First-principles data

Crystal & Space group & Case & Method & Remark & Surface formation energy [J/m²] \\
\hline
Ta-Ni-In-Ga compound Ta4Ni4In3Ga & P-43m & (311) slab, non-spin-polarized & PBEsol & may be polar & 2.2 \\
actinium copper germanide (Ac3Cu4Ge4) & Immm & (112) slab & r2SCAN & - & 1.1 \\